{"compound": "wurtzite aluminum nitride", "system": "B–O complex (B_Al–O_N), charge 0, spin 1/2, about Cs symmetry, nucleus: Al with 4 N at 1.88 to 1.93 Å and 1 B at 2.46 Å, 2.46 Å from the atom with the most spin, mean of 2 alike", "method": "DD-PBE0 on HSE06 geometries", "remark": "the isotropic part lacks core polarization", "isotropic ²⁷Al hyperfine coupling a [MHz]": -10.5, "axial ²⁷Al hyperfine coupling b (A∥ = a + 2b) [MHz]": 5.76}